Computed values

Q: What does LDA on r2SCAN+rVV10 geometries give for the (010) 180° domain wall in orthorhombic Pca21 ZrO2 (with the tetragonal pattern reversed and the polar layers in register, which is locally Pbca, at +1% biaxial strain across the polar axis) (remark: not checked against measurements)?
A: The wall energy is -11.5 mJ/m².